Simulation summary

Task: estimate the revPBE result for FeLaSi [P4/nmm].
Answer: near-Fermi-level density of states (DOS, window half-width ≈ 0.2 eV) 0.949 states/eV per atom

Task: estimate the optB88-vdW result for NbTaP2 [P-6m2] (-3% uniaxial strain along [1-100]).
Answer: near-Fermi-level density of states (DOS, window half-width ≈ 0.2 eV) 0.165 states/eV per atom and average vF 3.472 10⁵ m/s

Q: What does PBEsol give for Al3PtCoRu [P4mm]?
A: The near-Fermi-level density of states (DOS, window half-width ≈ 0.2 eV) is 0.365 states/eV per atom, the degree of spin polarisation around EF is 4.51 % and the maximum local spin moment is 0.237 Bohr magnetons.

Task: estimate the PBEsol result for Ta2CSi [Pmmn] (at 3 GPa).
Answer: near-Fermi-level density of states (DOS, window half-width ≈ 0.2 eV) 0.540 states/eV per atom

Q: What does PBEsol give for VWGe2Si2 [P4/mmm] (-2% biaxial strain in the (001) plane)?
A: The near-Fermi-level density of states (DOS, window half-width ≈ 0.2 eV) is 0.330 states/eV per atom, the strain-induced change in total energy is 15.14 meV atom⁻¹ and the mean biaxial stress (tension positive) is -8.799 GPa.

Q: What does r2SCAN give for NbTiZrN3 [P3m1] (+1.8% shear strain between [11-20] and [0001])?
A: The near-Fermi-level density of states (DOS, window half-width ≈ 0.2 eV) is 0.385 states/eV per atom.

Task: estimate the WC result for FeNi4Co3 [P2/m].
Answer: near-Fermi-level density of states (DOS, window half-width ≈ 0.2 eV) 1.132 states/eV per atom, degree of spin polarisation around EF -70.56 % and maximum local spin moment 2.662 Bohr magnetons

Q: What does PBE give for PdLiSi2 [Cmcm]?
A: The near-Fermi-level density of states (DOS, window half-width ≈ 0.2 eV) is 0.401 states/eV per atom.

Q: What does PBEsol give for TaW [Cmmm] (-1.2% biaxial strain in the (100) plane)?
A: The near-Fermi-level density of states (DOS, window half-width ≈ 0.2 eV) is 0.676 states/eV per atom, the average vF is 6.825 10⁵ m/s, the strain-induced change in total energy is 5.706 meV atom⁻¹ and the mean biaxial stress (tension positive) is -4.804 GPa.

Q: What does LDA give for AuPt [R-3m]?
A: The near-Fermi-level density of states (DOS, window half-width ≈ 0.2 eV) is 0.590 states/eV per atom and the average vF is 6.466 10⁵ m/s.

Q: What does PBE+D3(BJ) give for WNbS2Se2 [P-6m2]?
A: The near-Fermi-level density of states (DOS, window half-width ≈ 0.2 eV) is 0.472 states/eV per atom.

Task: estimate the LDA (VWN) result for Ni2CoPd [F-43m].
Answer: near-Fermi-level density of states (DOS, window half-width ≈ 0.2 eV) 1.498 states/eV per atom, average vF 1.983 10⁵ m/s, degree of spin polarisation around EF -72.91 % and maximum local spin moment 1.902 Bohr magnetons

Task: estimate the PBE result for NiIrRu [I4mm].
Answer: near-Fermi-level density of states (DOS, window half-width ≈ 0.2 eV) 1.316 states/eV per atom and average vF 3.624 10⁵ m/s

Task: estimate the revPBE+D3(BJ) result for SnPbBa2O6 [P4/mmm] (on the lattice of Sr2PbSnO6) (remark: doubtful).
Answer: near-Fermi-level density of states (DOS, window half-width ≈ 0.2 eV) 0.037 states/eV per atom

Task: estimate the PBEsol result for hcp Ru [P63/mmc].
Answer: near-Fermi-level density of states (DOS, window half-width ≈ 0.2 eV) 0.767 states/eV per atom and average vF 6.976 10⁵ m/s

Q: What does PBE give for Ni4PdCoFe2 [C2/m] (+1.5% uniaxial strain along [010])?
A: The near-Fermi-level density of states (DOS, window half-width ≈ 0.2 eV) is 0.766 states/eV per atom, the degree of spin polarisation around EF is -59.99 %, the maximum local spin moment is 2.910 Bohr magnetons, the strain-induced change in total energy is 1.183 meV atom⁻¹ and the uniaxial stress (tension positive) is 2.271 GPa.

Task: estimate the PBE+D2 result for InPd2Ni [F-43m] (at 6 GPa).
Answer: near-Fermi-level density of states (DOS, window half-width ≈ 0.2 eV) 0.516 states/eV per atom and average vF 5.175 10⁵ m/s

Task: estimate the WC result for Al3NiRu [I4mm] (at 7.5 GPa).
Answer: near-Fermi-level density of states (DOS, window half-width ≈ 0.2 eV) 0.313 states/eV per atom

Q: What does r2SCAN give for LuYAg6 [R-3m]?
A: The near-Fermi-level density of states (DOS, window half-width ≈ 0.2 eV) is 0.531 states/eV per atom.

Q: What does rSCAN give for NiPtCoFe [Pmmm]?
A: The near-Fermi-level density of states (DOS, window half-width ≈ 0.2 eV) is 0.486 states/eV per atom, the degree of spin polarisation around EF is -39.91 % and the maximum local spin moment is 3.120 Bohr magnetons.

Q: What does PBEsol give for CsCl-type AgCd?
A: The near-Fermi-level density of states (DOS, window half-width ≈ 0.2 eV) is 0.253 states/eV per atom and the average vF is 15.12 10⁵ m/s.

Q: What does PBEsol give for CuNi2Co2 [R3m] (+1.5% biaxial strain in the (0001) plane)?
A: The near-Fermi-level density of states (DOS, window half-width ≈ 0.2 eV) is 1.078 states/eV per atom, the degree of spin polarisation around EF is -69.02 % and the maximum local spin moment is 1.598 Bohr magnetons.

Task: estimate the PBEsol result for Ti4H5 [P-42m] (+3% biaxial strain in the (001) plane).
Answer: near-Fermi-level density of states (DOS, window half-width ≈ 0.2 eV) 0.589 states/eV per atom, strain-induced change in total energy 5.877 meV atom⁻¹ and mean biaxial stress (tension positive) 3.631 GPa

Q: What does LDA give for Sn8SiC [Imm2]?
A: The near-Fermi-level density of states (DOS, window half-width ≈ 0.2 eV) is 0.202 states/eV per atom, the Voigt–Reuss–Hill shear modulus is 29.05 GPa, the Hill-averaged Young's modulus is 74.60 GPa, the ν (Hill average) is 0.284, the Vickers hardness (empirical model) is 4.386 GPa and the longitudinal sound speed in the polycrystalline material is 4.011 km s⁻¹.

Task: estimate the PBE result for WHfN2 [P-6m2] (-2.4% biaxial strain in the (0001) plane).
Answer: near-Fermi-level density of states (DOS, window half-width ≈ 0.2 eV) 0.194 states/eV per atom, average vF 3.143 10⁵ m/s, strain-induced change in total energy 24.56 meV atom⁻¹ and mean biaxial stress (tension positive) -16.03 GPa

Task: estimate the LDA result for Ge2V2Te5 [P-3m1].
Answer: near-Fermi-level density of states (DOS, window half-width ≈ 0.2 eV) 0.822 states/eV per atom, degree of spin polarisation around EF 95.07 % and maximum local spin moment 1.827 Bohr magnetons

Task: estimate the PW91 result for SbO2 [Fm-3m].
Answer: near-Fermi-level density of states (DOS, window half-width ≈ 0.2 eV) 0.555 states/eV per atom, average vF 3.334 10⁵ m/s and ΔE (vs. C2/c phase) 241.8 meV atom⁻¹

Task: estimate the r2SCAN result for PdCoSi2 [P2_1] (-1.2% uniaxial strain along [100]).
Answer: near-Fermi-level density of states (DOS, window half-width ≈ 0.2 eV) 0.400 states/eV per atom, strain-induced change in total energy 0.777 meV atom⁻¹ and uniaxial stress (tension positive) -1.730 GPa

Task: estimate the r2SCAN result for TlIn3SbBi3 [Amm2] (+3% biaxial strain in the (001) plane).
Answer: near-Fermi-level density of states (DOS, window half-width ≈ 0.2 eV) 0.344 states/eV per atom and mean biaxial stress (tension positive) 1.294 GPa

Task: estimate the r2SCAN result for TaWO4 [Cmmm] (remark: doubtful).
Answer: near-Fermi-level density of states (DOS, window half-width ≈ 0.2 eV) 0.439 states/eV per atom

Task: estimate the PBE result for Ba3C [P6_3/mcm] (+0.5% biaxial strain in the (0001) plane).
Answer: near-Fermi-level density of states (DOS, window half-width ≈ 0.2 eV) 0.944 states/eV per atom

Q: What does PBE give for MoHfZrSi6 [P2]?
A: The near-Fermi-level density of states (DOS, window half-width ≈ 0.2 eV) is 0.248 states/eV per atom.